Calculated properties

With r2SCAN-D4//ωB97X-D3(BJ), we obtain for Cl atom loss from gaseous CoOCl to form CoO (remark: not checked against measurements) a bond dissociation energy at 0 K of 4.24 eV.

With RPA@PBEsol//r2SCAN+rVV10, we obtain for pyridine adsorbed on Mo(110), with half a layer of O in threefold hollows (2×1) (0.89 intact molecules per nm²) (remark: not checked against measurements) an adsorption energy (negative if bound) of -1.04 eV.